Calculated properties

distorted cubic TaN(100) without adsorbates, C atom (bonded to 2 H, O and C; one of 4 alike) of intact adsorbed Si(OEt)4, surface coverage 0.65 nm⁻² | r²SCAN ΔSCF on r²SCAN+rVV10 geometries (remark: not checked against measurements; the thin slab distorts; the surface is metastable, as it has a lower form; the slab is probably too thin, so it may be 0.4 eV off; the hole is probably overscreened in this small cell) | core-level C 1s binding-energy shift (relative to C bonded to 2 H, O and C in gaseous Si(OEt)4, after adding the adsorbate-free surface's work function) -1.24 eV | final-state (screening) part of the C 1s shift (relative to C bonded to 2 H, O and C in gaseous Si(OEt)4, after adding the adsorbate-free surface's work function) -2.09 eV
non-crystalline Ga-Zn oxide of metal composition Ga:Zn = 1:5, Zn atom (bonded to 5 O; 3.25 Å from the defect) at an O vacancy with one H 2.3 Å away (charge -1; as H on metal; the missing O was bonded to 1 Ga and 3 Zn; the metals nearest to the vacant site are Zn at 1.3 Å, Ga at 1.5 Å, Zn at 2.0 Å, Zn at 2.4 Å and Zn at 3.5 Å) | LAK on r²SCAN geometries (remark: such values missed their lab check; a learned potential made the glass; metals trap two of the electrons, and in HSE06 such forms are almost never as stable as charge +1) | zinc-67 quadrupolar coupling C_Q -13.5 MHz
4H-carborundum, Cl dopant on a C site, 4H polytype, C(h) site, q = -1, no phonon-carrier scattering, defect concentration 1×10²⁰ cm⁻³ | PBEsol (partly with r²SCAN force constants) + T-matrix and Boltzmann transport (remark: the same calculation in r2SCAN missed its lab check on dopants that give free carriers; the defect's scattering is probably a little low; from a small supercell, whose images affect the defect strongly) | mean phonon-defect scattering rate τ⁻¹ at a frequency of 2 THz 0.30 ns⁻¹ | mean phonon-defect scattering rate τ⁻¹ at a frequency of 3 THz 2.1 ns⁻¹ | mean phonon-defect scattering rate τ⁻¹ at a frequency of 4 THz 12 ns⁻¹ | mean phonon-defect scattering rate τ⁻¹ at a frequency of 6 THz 230 ns⁻¹ | mean phonon-defect scattering rate τ⁻¹ at a frequency of 8 THz 170 ns⁻¹ | mean phonon-defect scattering rate τ⁻¹ at a frequency of 12 THz 120 ns⁻¹
OH-terminated α-cristobalite SiO2(101), 4.9 single SiOH/nm², reaction O-Sb(OEt)2* + Se(SiMe3)2 → O-Sb(OEt)(Se(SiMe3))* + SiMe3(OEt) (ligand swap with a co-reactant; following O-H* + Sb(OEt)3 → O-Sb(OEt)2* + EtOH; the grafted Sb is bonded to one O of the surface), 1.63 nm² supercell | ωB97M-V//r²SCAN+rVV10 (remark: not checked against measurements; includes a rearrangement after desorption) | energy required to desorb the gaseous product -0.15 eV
pristine Ru(0001), band of the Mo-Cl stretch of Cl bonded to Mo (mixed with the Ru-O stretch of O bonded to Mo and Ru; one mode per cell) at the reacting site before the step MoO2Cl* → MoO2* + Cl* (earlier: MoO2Cl2 dissociates at its bond to Cl), 1.0 nm² surface cell | r²SCAN+rVV10 (remark: not checked against measurements) | I_IR per cell (E ⊥ surface) 15 km/mol
solid Sn3(Me)6S3, molecular crystal, space group P21/c, Z = 8 in the primitive cell | r²SCAN+rVV10//rev-vdW-DF2 (remark: the same calculation in rev-vdW-DF2 missed its lab check on differences between like compounds; melting and decomposition are ignored) | log10(p_vap/Pa) at 25 °C -2.9 | log10(p_vap/Pa) at 75 °C -0.1 | log10(p_vap/Pa) at 125 °C 2.0 | log10(p_vap/Pa) at 175 °C 3.7 | solid–vapour equilibrium temperature at 1 Torr 400 K
non-crystalline Ga-Zn oxide of metal composition Ga:Zn = 1:1, O atom (bonded to 3 Ga and 1 Zn; to 2 Ga and 1 Zn without the defect; 2.95 Å from the defect) at interstitial H (charge -1; as a hydroxyl; nearest metals Zn at 2.2 Å, Zn at 2.4 Å, Ga at 2.5 Å, Ga at 3.0 Å and Ga at 3.0 Å) | LAK on r²SCAN geometries (remark: such values missed their lab check; a learned potential made the glass; metals trap two of the electrons; includes a lasting rearrangement of the glass) | oxygen-17 quadrupolar coupling C_Q -2.88 MHz
one Hf atom on free-standing monolayer GaSe with one Se vacancy in the upper face | r²SCAN+rVV10 (remark: not checked against measurements; the highest hop lies on one face, not in the crossing; assumes that the spin changes freely; leaving the opening costs more; a lower state that displaces an atom of the sheet isn't counted) | out-of-plane migration barrier through the layer, starting at the deepest site 2.40 eV
indium monophosphide (InP) [F-43m], nickel on the indium sublattice at the In core of an undissociated 60° perfect dislocation, Burgers vector 1/2⟨110⟩, line along ⟨110⟩, glide plane (111), core structure: glide set, with a 5/7 ring and a single period, one defect per 16.7 Å of line | DFT-r2SCAN | nearest-neighbor distance of Ni in bulk, q = -1 2.32 Å | Löwdin charge of Ni in the bulk, charge state -1 0.86 e | Hirshfeld-projected atomic moment of nickel in the bulk for defect charge -1 1.29 μ_B
aqueous cleavage of the Ga-O bond of Ga(OH)2(H2O)-OSn(OH)3 (a cluster model of an oxide of In, Ga, Zn or Sn, such as IGZO or ITO) by oxalic acid, extra explicit waters: 3, etchant: 1 M, path: new group binds to the metal first | ωB97M-V/SMD//B3LYP-D4 (remark: this method missed its lab check; the change with temperature is unreliable; the metal has fewer neighbors than in many solids, so may react far more easily than its film; the metal may hold too few waters; ωB97M-V's barriers on metals are below measured ones; forms with a further bridge, which can be much lower, were left out) | maximum Gibbs energy rise from the reactants or any minimum to a later transition state at 80 °C 49.7 kJ/mol | log10 of the pseudo-first-order Eyring rate constant per bond in s⁻¹ at 80 °C and 1 mol/L etchant 5.5
Si(100)-(2×1):Cl with Cl–Si–Si–Cl dimers, O atom (in C4H12O4Ti; bonded to C and Ti; O-C 1.40 Å, O-Ti 1.81 Å; one of 2 alike) of reacted Ti(OMe)4 (turned into C4H12ClO4Ti (with Cl from the slab, on Si)), surface coverage 0.85 nm⁻² | r²SCAN ΔSCF on r²SCAN+rVV10 geometries (remark: not checked against measurements; other products may be lower) | core-level O 1s binding-energy shift (relative to O bonded to C and Ti in gaseous Ti(OMe)4) -0.40 eV | initial-state part of the O 1s shift (relative to O bonded to C and Ti in gaseous Ti(OMe)4) 1.03 eV | final-state (screening) part of the O 1s shift (relative to O bonded to C and Ti in gaseous Ti(OMe)4) -1.43 eV
gaseous HfCp2(OH)2, name: bis(cyclopentadienyl)dihydroxohafnium | binary-encounter-Bethe (BEB) theory on G0W0 levels//ωB97X-D3(BJ) (remark: not checked against measurements) | ionization rate constant K_iz for Maxwellian electrons at T_e = 2 eV 1.2e-15 m³/s | ionization rate constant K_iz for Maxwellian electrons at T_e = 3 eV 8.4e-15 m³/s | ionization rate constant K_iz for Maxwellian electrons at T_e = 5 eV 4.9e-14 m³/s | ionization rate constant K_iz for Maxwellian electrons at T_e = 10 eV 2.4e-13 m³/s
the reaction MoF6* → MoF5* + F* on Mo(321) precovered with 10.8 NH per nm², 1.11 nm² cell | RPBE//rev-vdW-DF2 (remark: the layer rearranges into a higher form than its reference, and a lower one may exist; further bonds break past the saddle) | E_a from the adsorbed reactant 1.97 eV | transition-state energy relative to the gas-phase reactant 0.22 eV
Fd-3m Ge_(1−x)Ti_x with x = 1.56% (6.8×10²⁰ substitutional Ti atoms per cm³), periodic dopants in charge state q = 0, undoped lattice parameters from r2SCAN, w/o SOC, CB edge taken as E_c(L) | HSE06 on r²SCAN geometries (remark: not checked against measurements) | host-band free-carrier density normalised to the dopant density 0.00
CF4 adsorbate on a substrate-free WS2 monolayer, adsorbed as the whole molecule, 0.72 per square nanometre | r²SCAN+rVV10 (remark: not checked against measurements) | E_ad (negative values indicate attraction to the surface) -0.19 eV
solution equilibrium [Cr(H2O)6]^3+ + C10H12N2O8^4- <=> [Cr(C10H12N2O8)]^- + 6 H2O (water as solvent), ligand, in any protonation state: ethylenediaminetetraacetate | r²SCAN-D4/SMD//B3LYP-D4 with no outer waters (remark: the same calculation in ωB97M-V/SMD missed its lab check; the method's mean absolute error on like measurements is 10.1 log units) | decadic logarithm of the complexation constant at 25 °C 72.7